1. copper oxide CuO, slab model of the (101) surface, about 8 Å thick, with S for the outermost O: PBE+D4 DOS near E<sub>F</sub> (about ±0.2 eV) 0.403 states/eV per atom, DOS spin polarization near E<sub>F</sub> 4.79 %, maximum local spin moment 0.349 Bohr magnetons
2. Ba<sub>2</sub>HF<sub>3</sub> (No. 160), S replacing F (site 3 of 3), 1 in 12: SevenNet-l3i5 (machine-learned potential) substitution energy E<sub>sub</sub> 4.85 eV